Formula; Symmetry; System; Functional; Remark; Result
anticotunnite sodium sulfide; -; -; DFT (r2SCAN); doubtful: it includes the strain energy of another functional's geometry; relative energy vs. the Fm-3m polymorph 33.81 meV per atom
Ba2O6RuTi; Fm-3m; initial space group I4/m; SevenNet-l3i5 (machine-learned potential); -; relative energy vs. the Fm-3m polymorph 0.00 meV per atom
barium aluminum tantalate (Ba2AlTaO6); Fm-3m; initial space group R-3; DFT (LDA); -; "relative energy vs. the Fm-3m polymorph 0.01 meV per atom; Hill-averaged Poisson ratio 0.254; longitudinal wave velocity of the polycrystalline aggregate 6.603 km s⁻¹; transverse sound velocity vt of the polycrystalline aggregate 3.793 km s⁻¹; elastic-constant Debye temperature TD 543.8 K"
fluorite-type Al2Cu; Fm-3m; initial space group I4/mmm; EAM (force field); -; relative energy vs. the Fm-3m polymorph 0.00 meV per atom